Simulation summary

Formula & Symmetry & Method & Lowest optical phonon at the zone centre (negative if imaginary) [cm⁻¹] & Mean electronic relative permittivity & Long-wavelength refractive index (mean over directions) & Birefringence (extraordinary less ordinary index) \\
\hline
cubic Fr$_{2}$NaInF$_{6}$ & Fm-3m & PBEsol & 56.99 & 2.508 & 1.584 & 0.000 \\